DFT results

According to MACE-MPA-0 (machine-learned potential), NiAuSn (space group I4/mmm) (remark: without LO-TO splitting) has a top optical phonon of 162 cm⁻¹.
At the r2SCAN meta-GGA level, orthorhombic Cl6 Fr2 In1 Tl3 (space group Amm2, no. 38) (remark: without LO-TO splitting) shows a top optical phonon of 161 cm⁻¹.
According to r2SCAN meta-GGA, AcInSe2 (space group P21/m) (remark: without LO-TO splitting) has a top optical phonon of 187 cm⁻¹.
According to DFT (PBEsol), cubic Hf1 Mo4 Sc1 (space group F-43m, no. 216) (remark: without LO-TO splitting) has a top optical phonon of 333 cm⁻¹.
According to DFT (PBEsol), cubic perovskite CsYbCl3 (+0.8% strain applied along the [110] axis) (remark: without LO-TO splitting) has a top optical phonon of 242 cm⁻¹.
At the DFT (PBEsol) level, monoclinic tungsten(VI) oxide (space group P2_1/c, no. 14) (under uniaxial strain of -3% in the [100] direction, other dimensions fixed) (remark: without LO-TO splitting) shows a top optical phonon of 1061 cm⁻¹.
According to PET-OMat-S (machine-learned potential), tetragonal Ni1 Ta1 (space group P4/mmm, no. 123) (remark: without LO-TO splitting) has a top optical phonon of 208 cm⁻¹.
At the rVV10 level, Sc2O2Se (space group P-3m1) (-3% uniaxial strain along [0001]) (remark: without LO-TO splitting) shows a top optical phonon of 499 cm⁻¹.
According to r2SCAN meta-GGA, orthorhombic Hf1 Ni1 Si3 Zr1 (space group Amm2, no. 38) (remark: without LO-TO splitting) has a top optical phonon of 390 cm⁻¹.
At the HSE06 hybrid DFT level, orthorhombic Mo1 Ni5 (space group Cmmm, no. 65) (pressurized to 8 GPa) (remark: without LO-TO splitting) shows a top optical phonon of 294 cm⁻¹.
According to DFT (PBEsol), Sr2Ca2Ru4SiGe3 (space group I4mm) (remark: without LO-TO splitting) has a top optical phonon of 371 cm⁻¹.
At the r2SCAN meta-GGA level, monoclinic barium diphosphate (space group C2/m, no. 12) (lattice fixed to that of Sr2P2O7) (remark: without LO-TO splitting) shows a top optical phonon of 1138 cm⁻¹.
At the DFT (PBEsol) level, monoclinic Bi1 Ni2 O7 P1 (space group Cm, no. 8) (lattice fixed to that of Ni2VPO7) (remark: without LO-TO splitting) shows a top optical phonon of 1157 cm⁻¹.
According to r²SCAN+D3(BJ), tetragonal Cd1 Na2 Se4 Si1 (space group I-42m, no. 121) (remark: without LO-TO splitting) has a top optical phonon of 409 cm⁻¹.
At the r2SCAN meta-GGA level, NbNiCo4 (space group F-43m) (remark: without LO-TO splitting) shows a top optical phonon of 390 cm⁻¹.
At the r2SCAN meta-GGA level, monoclinic Cu1 Ir2 Rh2 (space group Cm, no. 8) (pressurized to 20 GPa) (remark: without LO-TO splitting) shows a top optical phonon of 258 cm⁻¹.